compound, symmetry, case, method, average nearest-neighbor distance [Å], film thickness (nucleus to nucleus) [Å], min. internuclear distance [Å]
Co, Fm-3m, "(110) facet, 10.0 Å thick layer", DFT (PBE), 2.406, 8.463, 2.364